compound  case  functional  remark  σ_peak (O K-edge absorption, 1st of 2 peaks) [Mb]  σ_peak (O K-edge, 2nd of 2 peaks) [Mb]
amorphous InGaZnO4 (cooled at 3 K/ps)  O atom (neighbours Ga at 1.94 Å (which has 5 O), In at 2.08 Å (5 O), In at 2.20 Å (6 O), In at 2.24 Å (6 O)), defect-free, quenched sample 4, 1 eV broadening, energy scale calibrated to ZnO's measured peak  r²SCAN with half a core hole  not checked against measurements; a learned potential made the glass  1.17  1.05